DFT results

At the rev-vdW-DF2//r²SCAN+rVV10 level, the reaction CaH* + F* + H2(g) → CaH2* + HF(g) at a top Ca atom (originally bonded to 7 F) on CaF2 (111) (1.52 nm² cell) (remark: not checked against measurements) shows a reaction energy of the ligand's uptake of 2.47 eV.